revTPSS gives Mg2Ni3As in R-3m an electronic DOS in a window of about ±0.4 eV centered on the Fermi energy of 0.493 states/eV per atom. DFT-PBEsol gives Ti2VMo5 in I4/mmm an electronic DOS in a window of about ±0.4 eV centered on the Fermi energy of 1.006 states/eV per atom. optB88-vdW predicts that HfRuRhIn in F-43m has an electronic DOS in a window of about ±0.4 eV centered on the Fermi energy of 0.203 states/eV per atom. DFT-r2SCAN gives Sc2TaB2 in C2/c an electronic DOS in a window of about ±0.4 eV centered on the Fermi energy of 0.686 states/eV per atom, a Hill shear modulus of 57.12 GPa, a polycrystalline Young's modulus (Hill) of 144.5 GPa, a Poisson's ratio (Hill) of 0.265, a longitudinal sound velocity vl (polycrystalline) of 5.479 km s⁻¹ and a speed of sound (shear waves, polycrystal) of 3.099 km s⁻¹. DFT-HSE06 predicts that Lu_Nb in anti-NiAs-type NbN (1 of 18 replaced) has an electronic DOS in a window of about ±0.4 eV centered on the Fermi energy of 0.212 states/eV per atom. HSEsol predicts that Se_S in Sc3Te2S2 in P-1 (1 of 10 replaced) has an electronic DOS in a window of about ±0.4 eV centered on the Fermi energy of 0.258 states/eV per atom. DFT-HSE06 predicts that Ti_Si^{0} (site 3 of 3) in Ti4Si3Ge in P2/m (32 atoms per supercell) has an electronic DOS in a window of about ±0.4 eV centered on the Fermi energy of 0.423 states/eV per atom. DFT-r2SCAN gives Co_Ni (site 2 of 4) in Ni9Si2Sb in P4/mmm (doped with 11.1% cobalt) an electronic DOS in a window of about ±0.4 eV centered on the Fermi energy of 0.681 states/eV per atom. TASK gives Hf2NbC3 in P-3m1 an electronic DOS in a window of about ±0.4 eV centered on the Fermi energy of 0.217 states/eV per atom. OFR2 predicts that a neutral Sb vacancy in Nb8RhCo2Sb4 in I-42m (30-atom cell) has an electronic DOS in a window of about ±0.4 eV centered on the Fermi energy of 0.854 states/eV per atom. DFT-HSE06 predicts that Ti3Pt2Ga in P4/mmm has an electronic DOS in a window of about ±0.4 eV centered on the Fermi energy of 0.701 states/eV per atom. TPSS gives ZrTi2WC4 in C2/m an electronic DOS in a window of about ±0.4 eV centered on the Fermi energy of 0.313 states/eV per atom. HSEsol predicts that Ge substituting for Sn (site 4 of 4) in SrMg2Sn4 in P-1 (1 in 16) has an electronic DOS in a window of about ±0.4 eV centered on the Fermi energy of 0.302 states/eV per atom. DFT-HSE06 predicts that P substituting for C (next to 6 W) in Hf2W2C3Si in P63/mmc (5.56% P) has an electronic DOS in a window of about ±0.4 eV centered on the Fermi energy of 0.289 states/eV per atom. r²SCAN+SOC gives Sn_Ir in L10 VIr (1 of 16 replaced) an electronic DOS in a window of about ±0.4 eV centered on the Fermi energy of 0.897 states/eV per atom. optPBE-vdW gives Pd2AuBi4 in R-3m an electronic DOS in a window of about ±0.4 eV centered on the Fermi energy of 0.432 states/eV per atom. DFT-r2SCAN gives Cu_Pt (site 3 of 3) in La2Pt4Al3Si in C222 (1 of 12 replaced) an electronic DOS in a window of about ±0.4 eV centered on the Fermi energy of 0.520 states/eV per atom. DFT-HSE06 gives V_Nb^{0} in TiNbZnSn in Pmmm (32 atoms per supercell) an electronic DOS in a window of about ±0.4 eV centered on the Fermi energy of 0.391 states/eV per atom. DFT-HSE06 predicts that Zr_Al in khatyrkite (Al2Cu) (doped with 25% zirconium) has an electronic DOS in a window of about ±0.4 eV centered on the Fermi energy of 0.367 states/eV per atom. HSE12 gives Pd_Rh in RhIn2 in P4/mmm (1 of 8 replaced) an electronic DOS in a window of about ±0.4 eV centered on the Fermi energy of 0.356 states/eV per atom. SOGGA gives Si_Ge in BaMg2Zn2Ge2 in R-3m (1 of 8 replaced) (remark: doubtful) an electronic DOS in a window of about ±0.4 eV centered on the Fermi energy of 0.254 states/eV per atom. r²SCAN+SOC predicts that Hf2InN in R-3m has an electronic DOS in a window of about ±0.4 eV centered on the Fermi energy of 0.358 states/eV per atom. DFT-HSE06 predicts that Nb8CN4 in P4/mmm has an electronic DOS in a window of about ±0.4 eV centered on the Fermi energy of 0.420 states/eV per atom, a Hill shear modulus of 141.5 GPa, a polycrystalline Young's modulus (Hill) of 364.0 GPa, an elastic stiffness coefficient c11 of 576.6 GPa, an elastic stiffness coefficient c12 of 160.6 GPa and an elastic stiffness coefficient c13 of 141.1 GPa. DFT-PBEsol gives Sc2CoRuC4 in P-4m2 an electronic DOS in a window of about ±0.4 eV centered on the Fermi energy of 0.484 states/eV per atom and an energy relative to the composition-weighted average of ScRuC2 and ScCoC2 in their P4/nmm forms of -8.638 meV per atom.